Calculations on MgCdSe2 (Cm) with PBEsol yield an average volume per atom of 27 Å^3/atom.
With PBEsol, we obtain for MgZn$_3$Se$_2$Te$_2$ (Pm, No. 6) an average volume per atom of 26 Å^3/atom.